Calculated properties

* LuNiIrB in P3212: r2SCAN total magnetic moment per atom 0.0 μB/atom
* NbOCl2 in C2, gap: HSE06, wavelength: 420, thickness: 500: an independent-particle absorption spectrum (r²SCAN+rVV10, shifted to HSE06's gap) theoretical optical absorption edge minus bandgap 0.20 eV, real part of the complex refractive index at 420 nm 2.75, 420 nm birefringence 1.264